Within RPBE, substitutional Mn on the Ru site at the Σ5(310)[001] symmetric tilt grain boundary of CsCl-type RuAl (number of solute atoms per unit GB area = 1.18 nm⁻²) (remark: not checked against measurements) is found to have an energy of segregation from the same kind of site in bulk RuAl to the most stable site (negative if bound) of -0.34 eV.